At the r²SCAN level, zinc blende AlN with La on 16.7% of the cation sites (stress-free, one quasi-random Al40La8N48 cell) (remark: not checked against measurements) shows an energy relative to the wurtzite phase of -2.4 meV per formula unit.

According to HSE06-D3(BJ)//r2SCAN+rVV10, the reaction C6H15Si* + H2 → C6H16Si + H* at a full inhibitor layer of butyl(dimethylamino)dimethylsilane (bound by SiMe2(nBu)(NMe2) + H* → SiC6H15* + C2H7N; 0.7 per nm²) on methylated amorphous SiO2 as a model for SiOCH, with 2.8 Si–CH3 nm⁻² and 1.4 OH nm⁻² (1.45 nm² supercell) (remark: r2SCAN+rVV10 missed its lab check on layers' densities and losses; one patch of a glass that a learned potential made; the slab may have a lower form) has an activation barrier (from the adsorbed state) of 2.60 eV, a transition-state energy (relative to the separated reactants) of 2.55 eV, a reaction energy (from the separated reactants to the adsorbed products) of 1.01 eV, a reaction energy (from the separated reactants to the separated products) of 1.71 eV and a desorption energy of the gaseous product of 0.70 eV.